Computed values

| compound | space group | case | functional | V/N [Å3/atom] |
|---|---|---|---|---|
| monoclinic Li2O2V | C2/m, no. 12 | - | DFT (PBEsol) | 8.5 |
| trigonal Al2Re | P-3m1, no. 164 | - | SevenNet-l3i5 (machine-learned potential) | 14.1 |
| TiTaC2 | P4/mmm | - | WC | 10.5 |
| tetragonal PSn | I4mm, no. 107 | (001) in-plane biaxial strain of -1% | PET-MAD-S 1.6 (machine-learned potential) | 22.1 |